Calculated properties

SnGeCSi₅ in #8 / MACE-MPA-0 (machine-learned potential) (remark: doubtful: it relaxed to a cell whose proportions differ from the given one's by over 8%) / Voigt–Reuss–Hill shear modulus: 26.97 GPa / E_Hill: 70.42 GPa / maximum phonon frequency at Γ (simulation cell): 550.1 1/cm / mixing enthalpy with respect to Cm SnGe₂Si₅ and Cm SnC₂Si₅: 122.0 meV per atom / Hill-averaged Poisson ratio: 0.305 / polycrystalline longitudinal sound velocity: 5.087 km s⁻¹
BaSrGaVO₆ in #216 / PET-MAD-S 1.6 (machine-learned potential) / Voigt–Reuss–Hill shear modulus: 107.9 GPa / E_Hill: 268.1 GPa / maximum phonon frequency at Γ (simulation cell): 756.6 1/cm
Li₄ZnCdCl₈ in #216 / SevenNet-l3i5 (machine-learned potential) / Voigt–Reuss–Hill shear modulus: 11.21 GPa / E_Hill: 29.83 GPa / maximum phonon frequency at Γ (simulation cell): 317.9 1/cm / mixing enthalpy with respect to I41/amd Li₂ZnCl₄ and I41/amd Li₂CdCl₄: 3.819 meV per atom / Hill-averaged Poisson ratio: 0.330 / polycrystalline longitudinal sound velocity: 4.050 km s⁻¹
ordered Si₀.₁₂₅Ge₀.₈₇₅ in #215 / GFN1-xTB (tight binding) / Voigt–Reuss–Hill shear modulus: 34.66 GPa / E_Hill: 89.10 GPa / alloy formation energy referenced to the Fd3̄m phases of silicon and germanium: -18.91 meV per atom / Hill-averaged Poisson ratio: 0.285 / Vickers hardness (empirical model): 5.234 GPa / polycrystalline longitudinal sound velocity: 4.990 km s⁻¹
In₅GaAs₂N₄ in #8 / MACE-MPA-0 (machine-learned potential) / Voigt–Reuss–Hill shear modulus: 32.04 GPa / E_Hill: 86.05 GPa / maximum phonon frequency at Γ (simulation cell): 487.6 1/cm / mixing enthalpy with respect to Cm In₅GaAs₆ and Cm In₅GaN₆: 103.6 meV per atom / Hill-averaged Poisson ratio: 0.343 / Vickers hardness (empirical model): 4.837 GPa
ordered BiTe₀.₅Se₀.₅ in #156 / PET-MAD-S 1.6+D3(BJ) (machine-learned potential) / Voigt–Reuss–Hill shear modulus: 15.07 GPa / E_Hill: 38.94 GPa / single-crystal elastic constant C11: 64.75 GPa / single-crystal elastic constant C12: 22.66 GPa / single-crystal elastic constant C13: 23.63 GPa / single-crystal elastic constant C33: 31.18 GPa
ordered Sc₀.₅In₀.₅N in #12 / MACE-MPA-0 (machine-learned potential) / Voigt–Reuss–Hill shear modulus: 104.6 GPa / E_Hill: 260.9 GPa / Hill-averaged Poisson ratio: 0.247 / polycrystalline longitudinal sound velocity: 6.982 km s⁻¹ / transverse sound velocity v_t of the polycrystalline aggregate: 4.047 km s⁻¹ / θ_D from the mean sound velocity: 580.8 K
Li2TaNbO6 in R3 / DFT (PBEsol) / Voigt–Reuss–Hill shear modulus: 76.85 GPa / E_Hill: 190.3 GPa / single-crystal elastic constant C11: 213.8 GPa / single-crystal elastic constant C12: 56.67 GPa / single-crystal elastic constant C13: 75.59 GPa / single-crystal elastic constant C33: 252.4 GPa
Ag₂CuAl in #156 / PET-OMat-S (machine-learned potential) / Voigt–Reuss–Hill shear modulus: 32.52 GPa / E_Hill: 87.89 GPa / single-crystal elastic constant C11: 135.0 GPa / single-crystal elastic constant C12: 79.47 GPa / single-crystal elastic constant C13: 73.24 GPa / single-crystal elastic constant C33: 166.8 GPa
CuGaS₂ in #156 / SevenNet-0 (machine-learned potential) / Voigt–Reuss–Hill shear modulus: 21.87 GPa / E_Hill: 59.02 GPa / single-crystal elastic constant C11: 92.56 GPa / single-crystal elastic constant C12: 59.63 GPa / single-crystal elastic constant C13: 39.67 GPa / single-crystal elastic constant C33: 124.2 GPa
Ca₃AsBr₃ in #221 / DFT-LDA / Voigt–Reuss–Hill shear modulus: 26.75 GPa / E_Hill: 66.45 GPa / single-crystal elastic constant C11: 104.2 GPa / single-crystal elastic constant C12: 12.29 GPa / single-crystal elastic constant C44: 18.32 GPa / Hill-averaged Poisson ratio: 0.242
Li₂AuP in #194 / PET-OMat-S (machine-learned potential) / Voigt–Reuss–Hill shear modulus: 30.60 GPa / E_Hill: 78.46 GPa / single-crystal elastic constant C11: 137.3 GPa / single-crystal elastic constant C12: 66.15 GPa / single-crystal elastic constant C13: 20.06 GPa / single-crystal elastic constant C33: 85.62 GPa